DFT results

We ran DFT (r2SCAN) on interstitial F near the interface of HfO2/SiO2 on Si(001) (model 2) (0.2 Å into the amorphous SiO2 from interface 3, the second interface of SiO2 with HfO2, bonded to 1 Hf at charge -1) (remark: one site in one model; shallow levels aren't counted) and found that its defect charge stable across the Si bandgap is -1 e.
When a Si dangling bond (backed by two O and one Si) with B in place of the Si near the interface of SiO2 on Si(111) (1.4 Å into the amorphous SiO2 from interface 1) is calculated with TASK (remark: one site in one model; shallow levels aren't counted), the defect charge stable across the Si bandgap is 0.00 e.